DFT results

We ran r²SCAN+U on Ba3 Co10 O17 [R-3m] and found that its phonon band center is 348 cm-1, its Debye temperature from the mean phonon frequency is 668 K, its maximum phonon gap width Δω_max is 74 cm-1, its vibrational energy at 0 K is 64.7 meV per atom and its isochoric specific heat capacity (298 K) is 0.456 kJ/(kg K). When p-type carriers in Ba3 O7 Ti2 [I4/mmm] is calculated with HSE06 + SOC, the thermopower at 900 K for a doping level of 1e+18 cm⁻³ is 883 uV/K, the thermopower at 900 K for a doping level of 1e+19 cm⁻³ is 685 uV/K, the thermopower at 900 K for a doping level of 1e+20 cm⁻³ is 486 uV/K and the thermopower at 900 K for a doping level of 1e+21 cm⁻³ is 288 uV/K. When half-Heusler LiZnP is calculated with HSE, the high-frequency dielectric constant is 8.32, the refractive index n is 2.89, the optical anisotropy Δn is 0.000, the sub-bandgap reflectance is 0.235 and the electronic contribution to the polarizability is 7.86 Å³ per formula unit. We ran r²SCAN on Hg2 Mo2 O7 [P-1] and found that its Hg-projected mean phonon frequency is 83 cm-1, its Mo-projected mean phonon frequency is 277 cm-1 and its O-projected mean phonon frequency is 436 cm-1. We ran r²SCAN on 6H-perovskite Ba3ZrIr2O9 and found that its phonon free energy F_ph(50 K) is 57 meV per atom, its phonon free energy F_ph(100 K) is 55 meV per atom, its phonon free energy F_ph(200 K) is 42 meV per atom, its phonon free energy F_ph(298 K) is 22 meV per atom, its phonon free energy F_ph(600 K) is -78 meV per atom and its phonon free energy F_ph(1000 K) is -267 meV per atom. When Mg5 S1 Te4 [I-4m2] is calculated with r²SCAN and r²SCAN+rVV10, the highest polar LO phonon frequency is 336 cm-1. We ran r²SCAN on Cu2 F6 Mg1 [Pnnm] (at 300 K) and found that its lattice thermal conductivity along the a axis within a single 100 nm grain is 2.6 W m⁻¹ K⁻¹, its lattice thermal conductivity along the b axis within a single 100 nm grain is 3.1 W m⁻¹ K⁻¹ and its c-axis lattice thermal conductivity of a single 100 nm grain is 4.8 W m⁻¹ K⁻¹. We ran r²SCAN on Al5 In1 La5 [P-6m2] and found that its plasma frequency along the a axis is 2.1 eV and its plasma energy along the c axis is 2.1 eV.